RbCu4Te3 (P4/mmm), +3% biaxial strain in the (001) plane by DFT (r2SCAN) => ε⊥ (normal to the (001) plane) -4.178 %
CdZnF4 (I41/a) by PET-OMat-S (machine-learned potential) => bulk modulus 74 GPa
Sc2Zn2CP2 (P-6m2), -1.2% biaxial strain in the (0001) plane by DFT-PBE => ε⊥ (normal to the (0001) plane) 0.346 %
cubic Laves phase LuAl2 by DFT (r2SCAN) => frequency of the lowest Γ-point optical mode (negative values denote imaginary frequencies) 126.3 cm^-1
Fe2Si3 (P-4c2), on the lattice of Ru2Si3 by DFT-PBE => theoretical band gap 0.18 eV
Hf3Ti5Si8 (Pmm2), at 5 GPa by DFT (r2SCAN) => longest Hf–neighbour distance in the first coordination sphere 3.024 angstrom, ΔV/V -3.659 %
Pb2O3 (P21/c) by HSE06@PBE => theoretical band gap 1.91 eV
BiFeTa2O8 (Cm) by DFT-PBEsol => formation energy from the elements -2.22 eV/atom
Ge2PBr, 2D sheet, -2% biaxial strain in its plane by DFT-PBEsol => nearest-neighbor distance averaged over all atoms 2.472 angstrom, thickness excluding van der Waals radii 8.586 angstrom, shortest Br nearest-neighbour distance 2.653 angstrom, longest Br–neighbour distance in the first coordination sphere 2.653 angstrom
CrFeCl4 (Cm) by rev-vdW-DF2 => shortest Fe nearest-neighbour distance 2.454 angstrom, longest Fe–neighbour distance in the first coordination sphere 2.500 angstrom
Sn3PtSe8 (P-3m1) by PBE+rVV10L (remark: doubtful: it includes the strain energy of another functional's geometry) => formation energy from the elements -0.36 eV/atom
Cu4OS (P-43m), +1% uniaxial strain along [111] by DFT-PBEsol => theoretical minimum direct band gap 1.134 eV
MgAl3 (Cmmm) by MACE-MPA-0 (machine-learned potential) => average volume per atom 17.8 A^3/atom
Pb2NbZrO6 (P4/mmm), -1.5% biaxial strain in the (001) plane by PET-MAD-S 1.6 (machine-learned potential) => average volume per atom 13.5 A^3/atom
ZnCd3Se4 (I-42m), -0.8% uniaxial strain along [110] by PBE+D3(BJ) => theoretical band gap 0.69 eV
PbSi5C4Ge2 (R3) by HSE06@PBE => theoretical minimum direct band gap 0.915 eV
AuCrTe2 (P-3m1) by LAK => net spin moment 0.80 μB/atom
SnGeBi4Te8, 2D sheet by HSEsol (remark: doubtful) => electron affinity 4.94 eV
In3I2Br (P-6m2) by DFT (LDA) => stiffness matrix element C13 23.17 GPa, stiffness matrix element C33 38.82 GPa, stiffness matrix element C44 14.77 GPa
HgZnSeTe (P3m1) by Stillinger-Weber (force field) => bulk modulus 56 GPa
HfGeO4 (Cmmm), on the lattice of HfSiO4 by HSE06@PBE => theoretical band gap 3.77 eV
WMoO6 (P4cc), -0.75% biaxial strain in the (001) plane by DFT (LDA) (remark: doubtful) => CBM effective mass 0.23 m_0
CeOTe (F-43m) by DFT-PBEsol => frequency of the lowest Γ-point optical mode (negative values denote imaginary frequencies) -129.7 cm^-1
AuAlSb4O12 (P2/m), -0.8% biaxial strain in the (010) plane by DFT-PBE => theoretical band gap 0.00 eV